First-principles data

BLYP predicts that a tetragonal LaMn2Si2(1 0 1) slab (space group I4/mmm, #139) (slab thickness = 3.7 Å) has a N(E) within ~0.2 eV of E_F of 0.897 states/eV per atom, a near-E_F spin polarization of -0.87 % and a maximum local spin moment of 2.836 μ_B.
PBEsol predicts that a monoclinic Sn4Ge3(0 0 1) slab (space group C2/m, #12) (slab thickness = 6.2 Å) has a N(E) within ~0.2 eV of E_F of 0.337 states/eV per atom.
r2SCAN predicts that a trigonal Ti3AlN4(11-20) slab (space group P3m1, #156) (slab thickness = 4.8 Å) has a N(E) within ~0.2 eV of E_F of 0.288 states/eV per atom.
LDA predicts that ZrTiC2 (space group P4/mmm) has a N(E) within ~0.2 eV of E_F of 0.162 states/eV per atom and an average v_F of 4.935 10⁵ m/s.